Calculated properties

We ran DFT-PBEsol on the point defect P(Se) in Cu2HfS2Se in P-1 (1 of 4 replaced) and found that its substitution energy E_sub is 0.84 eV.